Calculated properties

Q: What does r2SCAN give for Mo$_2$NiAs in C2/m, no. 12?
A: The total magnetic moment per atom is 0.00 μB/atom.

Q: What does r2SCAN give for Zn7FeTa16N32 in P1 (remark: the magnetic order is undecided)?
A: The total magnetic moment per atom is 0.08 μB/atom.

Task: estimate the r2SCAN result for TiZnAl$_2$ in P4/mmm, no. 123.
Answer: total magnetic moment per atom 0.00 μB/atom

Q: What does r2SCAN give for MnFeSi in P3m1, no. 156 (remark: the magnetic order is undecided)?
A: The total magnetic moment per atom is 0.33 μB/atom.

Q: What does r²SCANh give for Y$_8$Ti$_4$Sn$_3$GeO$_{28}$ in P2/m, no. 10?
A: The total magnetic moment per atom is 0.00 μB/atom.

Q: What does r²SCAN+U give for LuFe$_7$(PO$_4$)$_8$ in P1, no. 1 (remark: the magnetic order is undecided)?
A: The total magnetic moment per atom is 0.10 μB/atom.

Q: What does PBEsol give for antiperovskite Cr$_3$GaN?
A: The total magnetic moment per atom is 0.00 μB/atom.

Q: What does r2SCAN give for In$_{11}$Sn$_4$ in P4$_2$/mnm, no. 136?
A: The total magnetic moment per atom is 0.00 μB/atom.

Task: estimate the r²SCAN+D4 result for GeMo7S16 in Cm.
Answer: total magnetic moment per atom 0.00 μB/atom

Task: estimate the r²SCANh result for epsilon-Bi$_2$O$_3$ in Pccn, no. 56.
Answer: total magnetic moment per atom 0.00 μB/atom

Q: What does r2SCAN give for Zr4PtCu in I422?
A: The total magnetic moment per atom is 0.00 μB/atom.

Task: estimate the r²SCAN+rVV10 result for La5Bi2Sb2 in C2/m.
Answer: total magnetic moment per atom 0.00 μB/atom

Q: What does r²SCAN+rVV10 give for Sc$_3$SiSe$_2$ in C2/c, no. 15?
A: The total magnetic moment per atom is 0.00 μB/atom.

Q: What does r2SCAN give for pseudowollastonite-type SrGeO$_3$?
A: The total magnetic moment per atom is 0.00 μB/atom.

Task: estimate the r2SCAN result for CaMg(AsO4)F in C2/c.
Answer: total magnetic moment per atom 0.00 μB/atom

Task: estimate the r²SCANh result for orthorhombic ZnSb.
Answer: total magnetic moment per atom 0.00 μB/atom